First-principles data

[r²SCAN+U] Ba2CoWO6(100) (No. 225), top layer half a plane of Ba, then O: tensile surface stress τ averaged over in-plane directions = 2.4 N/m
[r²SCAN+U] β-manganese(II) pyrovanadate(110), top layer O, then O and Mn: tensile surface stress τ averaged over in-plane directions = 1.9 N/m
[DFT (r2SCAN)] FeNi2(001) (No. 12), top layer half a plane of Ni, then Fe: tensile surface stress τ averaged over in-plane directions = 1.9 N/m
[r²SCAN+rVV10] AsTe (Fm-3m), (111) surface, ending in half a plane of Te over As: tensile surface stress τ averaged over in-plane directions = 0.7 N/m
[DFT (r2SCAN)] LiCaSb(210) (No. 62), top layer Sb, then Ca: tensile surface stress τ averaged over in-plane directions = 0.3 N/m
[DFT (r2SCAN)] Dy3Cu4Sn4 (Immm), (011) surface, ending in DyCu over Sn: tensile surface stress τ averaged over in-plane directions = -0.3 N/m
[DFT (r2SCAN)] YMg5Rh6(010) (No. 65), top layer Mg2Rh2, then YMgRh2: tensile surface stress τ averaged over in-plane directions = 1.2 N/m
[r²SCAN+rVV10] Ba3O(021) (No. 67), top layer Ba, then Ba and Ba: tensile surface stress τ averaged over in-plane directions = 0.3 N/m